According to r2SCAN, Ca<sub>2</sub>Si<sub>9</sub>B<sub>36</sub>C (Cm, #8) has a mean atomic volume of 10.1 Å^3/atom.

According to r2SCAN, Mg2CoNiAs2 (Ibam) has a mean atomic volume of 15.4 Å^3/atom.